Computed values

## (110)-oriented Cu2Nb surface (I4/mmm), 9.6 Å film
HSE12s results
calculated band-gap energy: 0.00 eV

## ordered Zr0.75Ti0.25N (C2/m), O_N (next to 2 Ti and 4 Zr), 6.25% O
GGA-PBEsol results
DOS near E_F (about ±0.4 eV): 0.371 states/eV per atom

## Pt4SnSe10 (P-3m1), neutral Se_Pt (site 2 of 2), 45-atom cell
rVV10 results
DOS near E_F (about ±0.4 eV): 0.246 states/eV per atom

## ordered In0.4Ga0.6Sb (F222), Sn_Sb (next to 4 Ga and 2 Sb), 1 in 15
r2SCAN+SOC results
DOS near E_F (about ±0.4 eV): 0.383 states/eV per atom

## Ga2In3P4Sb (R3m)
r2SCAN+SOC results
formation energy: -0.31 eV per atom

## Y5BSe4 (I4/m)
GGA-PBEsol results
DOS near E_F (about ±0.4 eV): 0.334 states/eV per atom

## Ca2Fe2Ge2N (C2/m)
BEEF-vdW results
DOS near E_F (about ±0.4 eV): 0.523 states/eV per atom

## FrCrSe2 (R3m), P substituting for Se (site 1 of 2), 1 in 14
mBJ results
total spin magnetic moment of the cell: 20 μB
maximum spin magnetic moment on a single atom: 2.901 μB

## SiO2 (P1)
revTPSS results
median optical transition energy: 13.51 eV

## PtCu3 (P63/mmc), (0001) surface, 6.3 Å film
HSE06 hybrid DFT results
calculated band-gap energy: 0.00 eV
measured: bulk PtCu3 (disordered fcc (A1), Fm-3m): band gap = 0 eV (metallic, no gap)

## MoCrCN (P3m1)
GGA-PBEsol results
single-crystal elastic constant C33: 834.0 GPa
single-crystal elastic constant C44: 269.5 GPa
ν_H: 0.214
longitudinal sound velocity v_l (polycrystalline): 9.437 km/s
isotropic aggregate V_S: 5.692 km/s
Debye temperature from elastic constants: 900.2 K

## NbAu6Zn (P4/mmm)
PET-OMat-S (machine-learned potential) results
V/N: 17.7 Å3/atom